Simulation summary

Calculations on ThTe in P-6m2 with r2SCAN+rVV10, from the Fermi surface yield an average Drude plasma frequency of 1.54 eV.
Calculations on Ba2IrNbO6 in Fm-3m with r2SCAN+rVV10 yield a heat of formation of -2.69 eV atom⁻¹.
With r²SCAN, we obtain for KNa(N3)2 in P4/nbm a high-frequency relative permittivity of 2.58, a frequency of the lowest-lying optical mode of 94 cm⁻¹, a maximum phonon frequency ω_max at Γ (with NAC) of 2180 cm⁻¹ and a polar coupling factor 1/ε(∞) − 1/ε(0) of 0.233.
With PBEsol, at 300 K with vibrations, we obtain for tetragonal Al4Si7P5 in #115 a vibrationally corrected PBEsol equilibrium volume at room temperature of 20.11 A^3/atom.
With r²SCAN, we obtain for tetragonal BaGa4 in #139 a crystal density of 6.18 g/cm³, a signed distance to the hull of all other phases (positive above) of -121 meV/atom, a cohesive energy of the solid of 3.19 eV atom⁻¹ and an electronic density of states at the Fermi level N(E_F) of 0.25 per eV per atom.
With r2SCAN+rVV10, we obtain for ReSi2CN3 in R3m a mean atomic volume of 10.3 A^3/atom.
With HSE06+D3, we obtain for rhombohedral GaPSe3 in #148 a net spin moment of 0.00 μB per atom.
With r²SCAN, we obtain for Na2Sb(AsF6)F6 in P-3 a static dielectric constant of 3.7.
With r²SCAN, we obtain for rhombohedral Y2Cu6Zn11 in #166 a net spin moment of 0.00 μB per atom.
With PBEsol, we obtain for ScAlGe in Cmcm a phonon-limited (1/ρ)(dρ/dT) at room temperature of 0.38 % per K.
Calculations on orthorhombic ZrNiAs in #62 with HSE06 yield a theoretical band gap of 0.00 eV.
With HSE06, we obtain for Sr2AlSbO6 in I4/m a theoretical E_g^dir of 4.28 eV, a crystal density of 5.97 g/cm³ and a signed distance to the hull of all other phases (positive above) of -3 meV/atom.
Calculations on NiAsP in P213 with r²SCAN yield a crystal density of 6.24 g/cm³, a signed distance to the hull of all other phases (positive above) of 32 meV/atom, a cohesive energy of the solid of 3.96 eV atom⁻¹ and an electronic density of states at the Fermi level N(E_F) of 0.14 per eV per atom.
Calculations on orthorhombic AgHgTeBr in #55 with HSE06 yield a theoretical E_g^dir of 1.91 eV.
Calculations on cubic Y3Te4 in #221 with r2SCAN+rVV10 yield a net spin moment of 0.00 μB per atom.
Calculations on orthorhombic RbLaSe3 in #59 with HSE06 yield a theoretical E_g^dir of 2.30 eV.